Compound; System; Theory; Remark; Adsorption energy before reaction (negative if bound) [eV]; Reaction energy (from the separated reactants to the separated products) [eV]; Reaction energy (from the separated reactants to the separated products, at the best site found) [eV]; Reaction energy (from the separated reactants to the adsorbed products, before desorption) [eV]; Desorption energy of the gaseous product [eV]
α-cristobalite SiO2(101) with 4.9 single silanols per nm²; "reaction O-Cu(acac)* + N2H4 → O-Cu(NHNH2)* + Hacac (co-reactant's ligand exchange; following O-H* + Cu(acac)2 → O-Cu(acac)* + Hacac; the grafted Cu is bonded to one O of the surface), 1.63 nm² cell"; RPBE//r2SCAN+rVV10; not checked against measurements; -0.59; -0.29; -0.33; 0.52; -0.81